DFT results

According to rev-vdW-DF2, the reaction RuO(cymene)* → Ru(cymene)* + O* on Ru(10-15) (cymene: p-cymene) (remark: the barrier may be far too high, as the path may not begin at the reactant's lowest pose) has a Ru-O distance in the transition state (breaking bond) of 2.33 Å, a magnitude of the transition state's imaginary frequency (rigid slab) of 127 cm-1, a net Bader charge on the adsorbate in the transition state of -0.89 e and a zero-point correction to the forward barrier of 0.02 eV.